Calculated properties

When an O atom (bonded to 3 In and 1 Zn; 2.88 Å from the defect) at interstitial H (charge -1; as H on metal; nearest metals In at 1.7 Å, In at 3.1 Å, In at 3.3 Å, Ga at 3.6 Å and Zn at 3.7 Å) in amorphous In-Ga-Zn oxide (In:Ga:Zn = 3:1:2) is calculated with HSE06 on r2SCAN geometries (remark: such values missed their lab check; a learned potential made the glass; usually not the lowest form at this charge; the sign means little, as η is near 1), the quadrupole coupling C_Q of ¹⁷O is -1.98 MHz. We ran r2SCAN+rVV10 + SOC on substitutional Fe–S vacancy complex, with Fe at the W site, in freestanding monolayer 2H-WS<sub>2</sub> (remark: such values missed their lab check) and found that its transition level above valence band (-1/-2) is 2.21 eV, its transition level below conduction band (-1/-2) is -0.50 eV and its transition level relative to the vacuum level (-1/-2) is -3.51 eV. When a surface Ru atom (bonded to H and 9 Ru, and to 2 B of the adsorbate; level with the adsorbate-free surface's top heavy atom) beside reacted B2H6 (split into B2H5 (on Ru) and H (on Ru)) on bare Ru(0001) slab (adsorption density 0.99 nm⁻²) is calculated with r2SCAN on r2SCAN+rVV10 geometries (remark: other products may be lower), the Bader charge of Ru (ground state) is -0.01 e and the Bader charge of Ru (with the core hole, counting its charge) is -0.33 e. When migration of the oxygen interstitial in V (space group Im-3m) (p(O<sub>2</sub>) = 1 bar, dilute-solution approximation, compound formation neglected) is calculated with r2SCAN+rVV10 + harmonic transition-state theory on rescaled r2SCAN geometries and vibrations (remark: the same calculation in r2SCAN missed its lab check on diffusivities; run without spin, though r2SCAN would give the crystal moments; beyond the dilute limit, so only a formal value), the log10 of the permeability in atoms/(m s) (100 °C) is 65.9, the log10 of the permeability in atoms/(m s) (400 °C) is 44.5 and the log10 of the permeability in atoms/(m s) (800 °C) is 34.6. When a Zn atom (bonded to 4 O; 2.73 Å from the defect) at an O vacancy holding two H (charge 0; as two H on metals; the missing O was bonded to 3 In; nearest metals In at 1.9 Å, In at 2.2 Å, In at 2.3 Å, Zn at 2.9 Å and Zn at 3.2 Å) in amorphous In-Ga-Zn-O (In:Ga:Zn = 4:2:3) is calculated with r2SCAN (remark: such values missed their lab check; a learned potential made the glass), the quadrupole coupling C_Q of ⁶⁷Zn is -15.1 MHz and the field-gradient asymmetry η is 0.36. We ran DD-PBE0 on r2SCAN+rVV10 geometries on a (001) superlattice of rutile TiO2 and ZrO2 (5 and 1 cation planes in turn, stress-free, space group Cmcm) (remark: not checked against measurements; the rutile cell can't hold a distortion that may lower it) and found that its computed band gap is 3.3 eV. When HfCl4 adsorbed on a full inhibitor layer of (dimethylamino)trimethylsilane (bound by SiMe3(NMe2) + H* → SiC3H9* + C2H7N; 0.7 per nm²) on methylated amorphous SiO2 (a model of SiOCH), with 2.8 Si-CH3 and 1.4 OH per nm² (1.45 nm² cell) is calculated with transition-state theory on rev-vdW-DF2//r2SCAN+rVV10 (remark: not checked against measurements; one patch of a glass that a learned potential made; the slab may have a lower form; with estimated vibrations), the log10 of the rate constant of molecular desorption in s⁻¹ (150 °C) is 12.9. We ran HSE06 on a Ga dangling bond (backed by three N) with added Cl near the interface of Al2SiO5 on GaN(0001) (depth 0.8 Å in the GaN, Ga-polar (0001) face against Al<sub>2</sub>SiO<sub>5</sub>, interface 1) (remark: one site in one model; the site was built around H, so may be tight; a lower structure may be missing; the passivant also bonds to other atoms; not checked against measurements) and found that its passivation reaction energy (negative if exothermic) exchanging atoms with Cl2 molecules (Fermi level at mid-gap of GaN) is 0.17 eV and its passivation reaction energy (negative if exothermic) from HCl, releasing 1/2 H2 (Fermi level at mid-gap of GaN) is 1.15 eV. When the reaction Mo((CH3)3CN)2(NH3)* → Mo((CH3)3CN)(NH3)* + (CH3)3CN* on Mo/N-terminated β-Mo2N(001) is calculated with optB88-vdW//rev-vdW-DF2 (remark: this method puts whole depositions too far uphill; the program warned about an electronic state), the reaction energy (each species adsorbed separately) is 0.58 eV. We ran transition-state theory on optB88-vdW//r2SCAN+rVV10 on the reaction HfCl4 → HfCl3* + Cl* at a full inhibitor layer of acetylacetone (enol) (bound by Hacac → C5H7O2* + ½ H2; 2.7 per nm²), less one molecule per cell, on Cu(111) (clean surface) (10 Pa gas pressure, 1.48 nm² cell) (remark: not checked against measurements; its electronic state is in doubt; the product can fall back, so it assumes a further step that takes 1 s; with estimated vibrations) and found that its log10 of the net rate per site in s⁻¹, ignoring competing reactions (150 °C) is -10.8, its log10 of the net rate per site in s⁻¹, ignoring competing reactions (250 °C) is -8.5 and its log10 of the net rate per site in s⁻¹, ignoring competing reactions (350 °C) is -7.0. We ran rev-vdW-DF2 on r2SCAN+rVV10 geometries on the reaction P=O + NH3 → P(NH2)-OH of one molecule with one P=O bond in glassy phosphosilicate network of composition Si<sub>32</sub>P<sub>4</sub>O<sub>74</sub> with 0.125 P atoms per Si (one typical 1.46 Å bond, attacked P center with r_P–O = 1.46/1.55/1.57/1.57 Å, O of P=O coordinated by 1 P) (remark: not checked against measurements; the glass is a bond-switching model; other bonds change too) and found that its energy of the molecule beside the bond before it reacts (relative to the free gas and the empty glass) is -0.58 eV. When an O atom (bonded to 1 Ga and 3 Zn; 3.14 Å from the defect) at an O vacancy (charge +2; the missing O was bonded to 4 Zn; nearest metals Zn at 2.1 Å, Zn at 2.3 Å, Zn at 2.3 Å, Zn at 2.4 Å and Zn at 2.9 Å) in a-Ga-Zn-O (cation ratio Ga:Zn = 1:5) is calculated with HSE06 on r2SCAN geometries (remark: such values missed their lab check; a learned potential made the glass), the quadrupole coupling C_Q of ¹⁷O is -2.23 MHz. We ran optB88-vdW//rev-vdW-DF2 on the conversion of surface-bound Al(CH<sub>3</sub>)<sub>3</sub>Cl and WOCl<sub>3</sub> into surface-bound Al(CH<sub>3</sub>)<sub>2</sub>Cl and WO(CH<sub>3</sub>)Cl<sub>3</sub> on W(110) (remark: the same calculation in rev-vdW-DF2 missed its lab check; a bond is so stretched that an adsorbate may be little more than its pieces; the barrier may be far too high, as the path may not begin at the reactant's lowest pose; only an estimate, as no saddle converged; further bonds break past the saddle) and found that its activation barrier from the separately adsorbed reactants is 2.95 eV. When a Zn atom (bonded to 5 O at 1.92 to 2.17 Å) in a-In-Zn-O (cation ratio In:Zn = 1:3) (quenched sample no. 3, free of defects) is calculated with HSE06 on r2SCAN geometries (remark: such values missed their lab check; a learned potential made the glass), the quadrupole coupling C_Q of ⁶⁷Zn is -11.5 MHz. When an O atom (bonded to 2 In and 1 Ga; 2.79 Å from the defect) at interstitial H (charge -1; as H on metal; nearest metals Ga at 1.6 Å, Ga at 2.4 Å, In at 2.4 Å, Zn at 2.5 Å and Zn at 3.2 Å) in amorphous In-Ga-Zn-O (In:Ga:Zn = 1:1:2) is calculated with HSE06 on r2SCAN geometries (remark: such values missed their lab check; a learned potential made the glass; usually not the lowest form at this charge), the quadrupole coupling C_Q of ¹⁷O is 5.37 MHz. When the dissociative attachment process e + InF(NH<sub>2</sub>)<sub>2</sub> → F⁻ + In(NH<sub>2</sub>)<sub>2</sub> in the gas phase is calculated with PBE0-D3(BJ)//ωB97X-D3(BJ) (remark: not checked against measurements), the thermochemical threshold energy at 0 K is 1.51 eV. We ran HSE06 on polar orthorhombic (Pca21) ZrO<sub>2</sub> with Gd on 12.5% of the cation sites and F on 6.25% of the anion sites (cell and ions relaxed to zero stress, single Zr<sub>28</sub>Gd<sub>4</sub>O<sub>60</sub>F<sub>4</sub> SQS cell, single-domain state, 1 along the long axis, 3 along P measured from the fluorite phase) (remark: not checked against measurements) and found that its elastic constant C11 is 323 GPa, its elastic constant C22 is 372 GPa, its elastic constant C33 is 369 GPa, its elastic constant C23 is 128 GPa, its elastic constant C13 is 98 GPa and its elastic constant C12 is 126 GPa. We ran LAK on r2SCAN geometries on a Zn atom (bonded to 5 O; 3.76 Å from the defect) at an O vacancy (charge 0; the missing O was bonded to 1 In and 3 Zn; nearest metals In at 1.5 Å, Zn at 1.8 Å, Zn at 1.9 Å, Zn at 2.6 Å and Zn at 3.0 Å) in amorphous In-Ga-Zn oxide (In:Ga:Zn = 5:1:6) (remark: such values missed their lab check; a learned potential made the glass) and found that its quadrupole coupling C_Q of ⁶⁷Zn is 9.9 MHz. We ran HSE06 on r2SCAN+rVV10 geometries on lanthanum-doped wurtzite AlN (8.33% of cation sites) (-3% biaxially strained (0001) film, disorder represented by a single Al<sub>44</sub>La<sub>4</sub>N<sub>48</sub> SQS, concerted polarization flip through the flat-layered hexagonal structure) and found that its computed band gap (at the transition state) is 3.3 eV. We ran HSE06 on F interstitial in an amorphous In-Ga mixed oxide (In:Ga = 1:2 by moles of metal) (site occupied as fluoride at defect charge -1, F shared by two Ga cations 1.87 and 2.00 Å away, electron chemical potential at the CBM, ½F<sub>2</sub> reference state) (remark: a learned potential made the glass; not checked against measurements; one site in one model) and found that its formation energy (charge -1) is -2.60 eV. When Ti on In's site next to a vacancy of In in bixbyite In2O3 (space group Ia-3) (charge -1, spin 1/2, on the In site with 6 O at a mean 2.18 Å and the In site with 6 O at a mean 2.19 Å, about C1 symmetry, nucleus: Ti with 6 O at 1.82 to 2.22 Å, part of the defect, 5.28 Å from the atom with the most spin) is calculated with DD-PBE0 on HSE06 geometries (remark: this charge is never the stable one), the net spin on the atom (in its Voronoi cell) is 0.000 electrons. We ran r2SCAN + defect scattering theory on chlorine on the aluminum site in Al3Zr (space group I4/mmm) (D0_23-ordered, aluminum site at Wyckoff 4c) (remark: not checked against measurements) and found that its residual resistivity in the dilute limit (averaged over directions) is 33.2 μΩ cm per at.%, its residual resistivity in the dilute limit (along a) is 20.4 μΩ cm per at.% and its residual resistivity in the dilute limit (along c) is 58.9 μΩ cm per at.%. We ran LAK on r2SCAN geometries on an In atom (bonded to 5 O at 2.07 to 2.49 Å) in amorphous InGaZnO4 of low density (5.53 g/cm³) (defect-free, quenched sample 7) (remark: such values missed their lab check, which had only other elements; a learned potential made the glass) and found that its quadrupole coupling C_Q of ¹¹⁵In is 149 MHz. When the Y + Ba system (two neutral atoms in free space) (lowest-energy state found, zero impact parameter, as a function of c.m. collision energy) is calculated with scalar-relativistic ωB97M-V (remark: not checked against measurements), the distance of closest approach (at 1 eV) is 2.520 Å, the distance of closest approach (at 3 eV) is 2.235 Å, the distance of closest approach (at 10 eV) is 1.923 Å, the distance of closest approach (at 30 eV) is 1.617 Å, the distance of closest approach (at 100 eV) is 1.278 Å and the distance of closest approach (at 300 eV) is 0.979 Å.